{"formula": "bare Al(111) surface", "case": "band of the skeletal bend at C bonded to three C and Ru (mixed with the rock of CH3 bonded to C; the higher in wavenumber of 2 such; one mode per cell) at the reacting site after the step Ru(dmbd)(CO)3 → Ru(dmbd)(CO)2* + CO* (dmbd = 2,3-dimethylbutadiene), cell area 1.1 nm²", "xc": "rev-vdW-DF2", "remark": "not checked against measurements; the product may have lower forms", "out-of-plane IR intensity per cell [km/mol]": 0.0}
{"formula": "clean Si(001)-(2×1) surface", "case": "band of the Ge-H stretch of GeH bonded to three Si (one mode per cell) at the reacting site after the step AsH3(g) → AsH2* + H* (at the two atoms of one dimer (bare Si and bare Ge)), cell area 2.4 nm²", "xc": "r2SCAN+rVV10", "remark": "not checked against measurements; the product may have lower forms", "out-of-plane IR intensity per cell [km/mol]": 18}